Computed values

* (10-10) trigonal Cu2InAlO4 surface [P-3m1, #164], 8.1 Å thin film: PBE+U+D3(BJ) (remark: doubtful: it includes the strain energy of another functional's geometry) surface energy 0.92 J/m2
* (101) tetragonal PtS surface, 6.0 Å thin film: DFT-PBE work function 5.48 eV
* 3R-ZrCl2, freestanding sheet, 2L: HSE06@PBE electron affinity 2.65 eV
* tetragonal CsRbSnBr4Cl2 [I-4m2, #119]: DFT-PBE energy of mixing from CsRbSnBr6 and CsRbSnCl6 in the F-43m structure 3.084 meV/atom
* rhombohedral BaSrTi2O6 [R3m, #160], V(Sr) (q = 0) defect, 40-atom supercell, elemental reference states: SevenNet-l3i5 (machine-learned potential) defect formation energy 8.23 eV
* Na3BiO4 [P2/c], Ag substituting for Na (site 3 of 3), 1 in 12: DFT-r2SCAN net spin moment of the cell 0.040 μB, largest spin moment on one atom 0.019 μB
* (010) orthorhombic W5Mo surface [Cmmm, #65], 4.5 Å thin film: rSCAN (remark: doubtful: it includes the strain energy of another functional's geometry) surface energy 3.22 J/m2
* rhombohedral BaAg4Sb2 [R-3m, #166], V(Ag) (q = 0) defect (10-fold site), 28 atoms/cell: DFT-PBEsol density of states within about 0.4 eV of the Fermi level 0.211 states/eV per atom
* trigonal Fe2VN3 [P3m1, #156], Nb(V) defect, on 1 of 4 sublattice sites: DFT (LDA) (remark: doubtful) density of states within about 0.4 eV of the Fermi level 0.730 states/eV per atom
* cubic Laves phase TaCo2, Cu(Co) defect, on 1 of 16 sublattice sites: DFT-PBE density of states within about 0.4 eV of the Fermi level 1.411 states/eV per atom, spin polarisation near the Fermi level -7.76 %, largest spin moment on one atom 0.249 μB
* R8 Si [R-3, #148], V(Si) (q = 0) defect (site 2 of 2), 32-atom supercell at -1% (0001) epitaxial strain: DFT-PBEsol mean outward shift of the defect site's first shell of neighbours -0.004 Å, largest shift of a host atom 0.740 Å
* (110) B2 CoAl surface, 12.0 Å thin film: DFT-PBE work function 4.86 eV